Crystal  Symmetry  System  Theory  Remark  Result
Nb2 Sc1 Si1  P4/mmm  -  HISS  -  computed band gap 0.00 eV
rock-salt PbSe  Fm-3m  +5.4% shear strain between [001] and [110]  optB88-vdW  -  lowest Γ-point phonon frequency excluding acoustic modes (imaginary reported as negative) 25.61 cm^-1
Fr2 H3 Rb1  I4/mmm  ε_biax = -2% in the (100) plane  PET-MAD-S 1.6 (machine-learned potential)  -  E_strain 2.116 meV atom⁻¹; avg. in-plane stress (+ = tension) -0.550 GPa
ordered BiSbS1.5Se1.5  R3m  -  TM  doubtful: it includes the strain energy of another functional's geometry  formation energy -0.33 eV/atom
CdPt5Sb  P4/mmm  -  DFT-HSE06  -  V/N 17.3 Å3/atom
Ag1 H1 Rb2 Te1  P4/mmm  -  vdW-DF2  -  computed band gap 0.00 eV
Hg4 Mg3 Se2 Te5  R3m  -  DFT-r2SCAN  without LO-TO splitting  highest Γ-point phonon frequency 292 cm^-1
SrCaNb2N2O4  I4mm  -  DFT-r2SCAN  -  formation energy -2.51 eV/atom
Cd7 Se2 Te5  C2/m  -  MACE-MPA-0 (machine-learned potential)  without LO-TO splitting  highest Γ-point phonon frequency 117 cm^-1
AgCNS  C2/c  at 4 GPa  DFT-r2SCAN  -  computed lowest direct bandgap 2.709 eV
F3 Na3 O3 W1  R3  -  DFT-PBEsol  doubtful  hole conductivity effective mass (directional harmonic mean) 9.161 mₑ
CdPb3Se4  Pm-3m  -  DFT-PBEsol  -  bulk elastic modulus 56 GPa
Mn1 Ni1 O2  Cmmm  -  PBEsol+DMFT  -  largest paramagnetic-state d-shell local moment at long times 4.791 μ_B; max. d-shell μ_inst 4.811 μ_B
ScGaN2  R-3m  +2% uniaxial strain along [0001], other dimensions held  DFT-HSE06  -  computed band gap 2.61 eV
Al1 La1 Li2 O4  I-42m  -  DFT (LDA)  -  lowest Γ-point phonon frequency excluding acoustic modes (imaginary reported as negative) 194.4 cm^-1; orientationally averaged electronic relative permittivity ε_r,∞ 3.819; static refractive index n(0) averaged over directions 1.954; Δn (n_e − n_o) 0.049
Ag1 Au1 Co2 Si4 Sr2  C222  -  r2SCAN+rVV10  -  net magnetic moment μ 0.31 μ_B/atom
C1 Se2 Ta1 Ti1  P3m1  -  BEEF-vdW  without LO-TO splitting  highest Γ-point phonon frequency 550 cm^-1
ordered In0.25Al0.75P  Pm  -  DFT-PBEsol  -  cell parameter a 6.455 Å; cell parameter along the b axis 3.930 Å; lattice constant c 6.804 Å; D_calc 3.075 g/cc; mean nearest-neighbour (NN) spacing 2.382 Å; β (conventional cell) 90.06 °
ordered Si0.5Ge0.125Sn0.375  Pmm2  -  DFT-PBEsol  -  bulk elastic modulus 65 GPa
ordered Mg0.2Cd0.4Hg0.4O  P1  -  DFT-HSE06  -  electron effective mass m* 0.16 mₑ
Ga1 O5 Sr1 Ta1  C2/c  -  M05-2X  -  computed band gap 8.71 eV
CdHgC4N4Se2S2  C2  -  AM05  -  computed band gap 2.36 eV
Li2 Na2 O4 Ti1  C2/m  -  TASK  doubtful  hole conductivity effective mass (directional harmonic mean) 1.457 mₑ
zinc-blende BAs  -  under uniaxial strain of +1% in the [001] direction  DFT-r2SCAN  -  E_strain 1.104 meV atom⁻¹; σ_uniaxial (tensile > 0) 2.648 GPa